| Crystal | Symmetry | Case | Functional | Remark | Result |
|---|---|---|---|---|---|
| tetragonal BaTiO3 | P4mm | C on Ba's site | DFT-HSE06 | the perfect host is probably unstable at 0 K; the host's gap is unsure | transition level ε(2+/0) measured down from the CBM 0.00 eV |
| extra F atom at an interstitial site near the amorphous HfO2/amorphous InGaZn4O7 interface | - | z = 4.6 Å into a-HfO2 (z = 0 at interface 1), nearest bonded atoms 2 Hf at q = +1 and 3 Hf at q = -1 | DFT-r2SCAN | one site in one model; a metastable level in HSE06; includes a wider rearrangement of the stack; involves a charge at which the stack's own anions bond to each other; its depth differs with its charge; the same calculation in HSE06 missed its lab check | E_t − E_v (+1/0), a-InGaZn4O7 0.62 eV |
| amorphous Ga2O3 | - | one Kr atom, at one cell's lowest site, centred 1.38 Å from the nearest atom of the undisturbed glass, closest contact Kr to O 2.78 Å | PBE0-D3(BJ) on r²SCAN+rVV10 geometries | not checked against measurements; a learned potential made the glass; bonds of the glass change | gas insertion energy E_ins (w.r.t. the free gas, negative for binding) 1.36 eV |
| Al3Cu2 | #164 | unsupported Ø 1.16 nm nanowire with [2-1-10] axial orientation, made, Al18Cu12 per period, 30 atoms in total | PBEsol on rescaled r²SCAN geometries | functionals differ widely on its moments | largest local magnetic moment on any atom 0.00 μ_B |